1. Pd6Sn2P (P31m), neutral carbon at an interstitial site, 27-atom cell, chemical potentials of the pure elements: HSE06 (remark: doubtful: it includes the strain energy of another functional's geometry) formation energy 4.0 eV
2. gadolinium pyrosilicate (010) (P21/c), 16.5 Å thick: vdW-DF2 largest spin moment on one atom 6.758 μB
3. PdAu (C2/m), zinc substitutional on gold, 1 in every 18 substituted: r2SCAN+SOC density of states within about 0.4 eV of the Fermi level 0.730 states/eV per atom
4. Na2BaSiSe4 (I-42m), (100) surface, 3.7 Å film: PET-OMat-S+D3(BJ) (machine-learned potential) surface energy 0.5 J/m2
5. Mg2LaZn2 (100) (I4/mmm), 4.3 Å thick: r2SCAN+SOC surface energy 1.0 J/m2
6. Hf2Zn3Ga (Pmm2), neutral vacant zinc site (next to 1 Ga and 2 Zn), 36-site supercell: PBEsol density of states within about 0.4 eV of the Fermi level 0.486 states/eV per atom
7. MgCd2Zn5O8 (Pm), neutral vacant cadmium site (site 1 of 2), 32-site supercell: PBE0 calculated gap between filled and empty levels 1.452 eV, net spin moment of the cell 2 μB, largest spin moment on one atom 0.620 μB
8. SrAuSn2 (Cmcm): PBEsol volume 27 Å³/atom
9. Sc2ZnAl3 (P63/mmc), (10-10) surface, 13.8 Å film: HISS work function 3.6 eV
10. SnGeSe2, neutral vacant tin site (site 2 of 2) in a sheet, 32-atom cell, chemical potentials of the pure elements: HSE06 (remark: doubtful: it includes the strain energy of another functional's geometry) formation energy 1.4 eV
11. Bi2Sb2Te3 (R-3m): r2SCAN volume 34 Å³/atom
12. MgCu2I4 (I-42m): r2SCAN+D3(BJ) calculated band gap 2.4 eV